Relaxed structures from a DFT study of these cases:
- interstitial B in WSi2 (I4/mmm)
- off-center B on W's site in WSi2 (I4/mmm)
- B on Si's site in WSi2 (I4/mmm)
- interstitial B next to a vacancy of W in WSi2 (I4/mmm)

They can include metastable forms and reference structures, such as a clean host or a free molecule. Learned potentials proposed many of the starting structures, and made any amorphous part.

A periodic cell (BSi150W74), relaxed in r2SCAN:
225
Lattice="-16.0581 0 0 0 16.0581 0 8.029 8.029 -11.7061" pbc="T T T"
W -4.793 8.029 -11.697
W -1.611 8.029 -11.704
W -8.011 11.244 -11.7
W -1.599 11.242 -11.704
W 1.602 11.245 -11.703
W -4.803 11.252 -11.703
W -4.814 14.457 -11.705
W -1.605 14.454 -11.704
W -4.814 17.659 -11.705
W -1.605 17.662 -11.704
W -8.011 20.872 -11.7
W -4.803 20.865 -11.703
W -1.599 20.874 -11.704
W 1.602 20.871 -11.703
Si -6.451 9.584 -10.446
Si -3.204 9.646 -10.408
Si 0.001 9.637 -10.416
Si 3.221 9.642 -10.416
Si 6.488 9.577 -10.447
Si -3.209 12.846 -10.416
Si -6.397 12.852 -10.408
Si -0.001 12.851 -10.415
Si 3.2 12.862 -10.412
Si 6.416 12.852 -10.409
Si -6.417 16.058 -10.418
Si -3.208 16.058 -10.416
Si -0.001 16.058 -10.413
Si 3.21 16.058 -10.417
Si 6.425 16.058 -10.419
Si -6.397 19.264 -10.408
Si -3.209 19.27 -10.416
Si -0.001 19.266 -10.415
Si 3.2 19.255 -10.412
Si 6.416 19.265 -10.409
Si -6.451 22.532 -10.446
Si -3.204 22.47 -10.408
Si 0.001 22.479 -10.416
Si 3.221 22.474 -10.416
Si 6.488 22.539 -10.447
Si -8.015 8.029 -9.113
Si -4.801 8.029 -9.092
Si -1.603 8.029 -9.091
Si 1.608 8.029 -9.094
Si 4.813 8.029 -9.108
Si -8.022 11.245 -9.095
Si -4.828 11.223 -9.101
Si -1.602 11.245 -9.09
Si 1.608 11.243 -9.092
Si 4.835 11.226 -9.106
Si -8.027 14.45 -9.093
Si -4.812 14.453 -9.092
Si -1.605 14.453 -9.089
Si 1.605 14.456 -9.089
Si 4.818 14.453 -9.092
Si -8.027 17.666 -9.093
Si -4.812 17.663 -9.092
Si -1.605 17.663 -9.089
Si 1.605 17.661 -9.089
Si 4.818 17.663 -9.092
Si -8.022 20.871 -9.095
Si -4.828 20.893 -9.101
Si -1.602 20.872 -9.09
Si 1.608 20.873 -9.092
Si 4.835 20.89 -9.106
W -9.632 6.429 -7.821
W -6.42 6.427 -7.81
W -3.205 6.421 -7.799
W 0.005 6.423 -7.805
W 3.217 6.424 -7.81
W -9.632 9.629 -7.821
W -6.42 9.631 -7.81
W -3.205 9.637 -7.799
W 0.005 9.635 -7.805
W 3.217 9.634 -7.81
W -9.635 12.844 -7.806
W -6.421 12.846 -7.802
W -3.211 12.847 -7.802
W 0.003 12.849 -7.8
W 3.216 12.845 -7.807
W -9.633 16.058 -7.805
W -6.422 16.058 -7.804
W -3.209 16.058 -7.794
W -0.002 16.058 -7.788
W 3.211 16.058 -7.801
W -9.635 19.272 -7.806
W -6.421 19.271 -7.802
W -3.211 19.27 -7.802
W 0.003 19.267 -7.8
W 3.216 19.271 -7.807
Si -11.237 4.822 -6.521
Si -8.03 4.822 -6.52
Si -4.814 4.82 -6.518
Si -1.603 4.819 -6.516
Si 1.61 4.817 -6.518
Si -11.242 8.029 -6.52
Si -8.028 8.029 -6.53
Si -4.809 8.029 -6.514
Si -1.602 8.029 -6.514
Si 1.61 8.029 -6.517
Si -11.237 11.236 -6.521
Si -8.03 11.236 -6.52
Si -4.814 11.239 -6.518
Si -1.603 11.239 -6.516
Si 1.61 11.241 -6.518
Si -11.236 14.45 -6.518
Si -8.031 14.45 -6.518
Si -4.825 14.445 -6.522
Si -1.607 14.444 -6.508
Si 1.615 14.447 -6.512
Si -11.236 17.667 -6.518
Si -8.031 17.667 -6.518
Si -4.825 17.671 -6.522
Si -1.607 17.672 -6.508
Si 1.615 17.67 -6.512
Si -9.636 6.424 -5.197
Si -6.422 6.426 -5.196
Si -3.21 6.424 -5.191
Si 0.005 6.423 -5.193
Si 3.217 6.425 -5.194
Si -9.636 9.634 -5.197
Si -6.422 9.633 -5.196
Si -3.21 9.635 -5.191
Si 0.005 9.635 -5.193
Si 3.217 9.633 -5.194
Si -9.636 12.841 -5.193
Si -6.44 12.827 -5.2
Si 3.225 12.837 -5.196
Si -3.209 12.85 -5.193
Si -0.001 12.857 -5.188
Si -9.635 16.058 -5.192
Si -6.439 16.058 -5.201
Si -3.231 16.058 -5.206
Si 0.012 16.058 -5.181
Si 3.229 16.058 -5.195
Si -9.636 19.276 -5.193
Si -6.44 19.289 -5.2
Si -3.209 19.266 -5.193
Si -0.001 19.26 -5.188
Si 3.225 19.279 -5.196
W -11.239 4.819 -3.903
W -8.031 4.823 -3.905
W -4.819 4.819 -3.904
W -1.604 4.812 -3.904
W 1.613 4.82 -3.907
W -11.238 8.029 -3.907
W -8.029 8.029 -3.911
W -4.816 8.029 -3.904
W -1.602 8.029 -3.901
W 1.61 8.029 -3.904
W -11.239 11.239 -3.903
W -8.031 11.235 -3.905
W -4.819 11.239 -3.904
W -1.604 11.246 -3.904
W 1.613 11.238 -3.907
W -11.237 14.449 -3.904
W -8.03 14.449 -3.903
W -4.839 14.436 -3.913
W 1.621 14.448 -3.902
W -1.615 14.462 -3.88
W -11.237 17.667 -3.904
W -8.03 17.667 -3.903
W -4.839 17.68 -3.913
W -1.615 17.654 -3.88
W 1.621 17.668 -3.902
Si -3.506 16.058 -2.654
Si -12.852 3.2 -2.602
Si -9.635 3.218 -2.613
Si -6.436 3.226 -2.615
Si -3.221 3.225 -2.619
Si 0.026 3.234 -2.618
Si -12.84 6.424 -2.615
Si -9.636 6.426 -2.614
Si -6.425 6.427 -2.615
Si -3.214 6.427 -2.617
Si 0.008 6.424 -2.617
Si -12.84 9.634 -2.615
Si -9.636 9.632 -2.614
Si -6.425 9.631 -2.615
Si -3.214 9.631 -2.617
Si 0.008 9.634 -2.617
Si -9.635 12.841 -2.613
Si -6.436 12.832 -2.615
Si -3.221 12.833 -2.619
Si 0.026 12.824 -2.618
Si -12.852 12.858 -2.602
Si -12.807 16.058 -2.606
Si -9.636 16.058 -2.612
Si -6.459 16.058 -2.614
Si 0.245 16.058 -2.576
B -1.65 16.058 -2.038
Si -11.234 1.619 -1.288
Si -8.034 1.613 -1.285
Si -4.845 1.645 -1.282
Si -14.429 4.821 -1.292
Si -11.238 4.819 -1.285
Si -8.032 4.824 -1.286
Si -4.822 4.827 -1.287
Si -1.612 4.839 -1.293
Si -14.445 8.029 -1.288
Si -11.237 8.029 -1.288
Si -8.031 8.029 -1.289
Si -4.819 8.029 -1.288
Si -1.603 8.029 -1.289
Si -14.429 11.238 -1.292
Si -11.238 11.239 -1.285
Si -8.032 11.234 -1.286
Si -4.822 11.231 -1.287
Si -1.612 11.219 -1.293
Si -11.234 14.439 -1.288
Si -8.034 14.445 -1.285
Si -4.845 14.413 -1.282
Si -14.456 1.572 -1.23
Si -1.587 1.812 -1.215
Si -1.587 14.246 -1.215
Si -14.456 14.486 -1.23
W -6.399 0 -0.002
W -3.23 3.231 -0.004
W -16.054 6.406 0
W -6.425 6.426 0.001
W -3.21 6.426 0.001
W -6.425 9.632 0.001
W -3.21 9.632 0.001
W -16.054 9.652 0
W -3.23 12.827 -0.004
W -3.184 16.058 -0.047
